amorphous O-Al (40 at.% Al, balance O), Au at an interstitial site (Au(i)) / HSE06 hybrid DFT (remark: this method missed its lab check; a learned potential made the glass) / standard deviation over sites of the vertical level above valence band (charge +3 to +2) 0.47 eV / standard deviation over sites of the vertical level above valence band (charge +2 to +1) 0.46 eV / standard deviation over sites of the vertical level above valence band (charge 0 to +1) 0.42 eV / standard deviation over sites of the vertical level above valence band (charge 0 to -1) 0.45 eV / standard deviation over sites of the vertical level above valence band (charge -1 to 0) 0.33 eV
amorphous La2Si2O7, Ni on Si's site / HSE06 hybrid DFT (remark: this method missed its lab check; a learned potential made the glass; often inside a band) / standard deviation over sites of the vertical level above valence band (charge -2 to -3) 0.30 eV
amorphous O-W (25 at.% W, balance O), electrons trapped by the film itself / HSE06 hybrid DFT (remark: this method missed its lab check; a learned potential made the glass) / standard deviation over sites of the vertical level above valence band (charge -1 to 0) 0.22 eV / standard deviation over sites of the vertical level above valence band (charge -2 to -1) 0.22 eV
amorphous O-Ta (28.6 at.% Ta, balance O), P substitutional on O (PO) / HSE06 hybrid DFT (remark: this method missed its lab check; a learned potential made the glass) / standard deviation over sites of the vertical level above valence band (charge 0 to +1) 0.73 eV / standard deviation over sites of the vertical level above valence band (charge 0 to -1) 0.28 eV / standard deviation over sites of the vertical level above valence band (charge -1 to 0) 0.33 eV